Calculated properties

[PBE+D3] Ba2 Ca1 Cu2 O8 Tl2 (I4/mmm): spin moment of Cu = 0.00 μB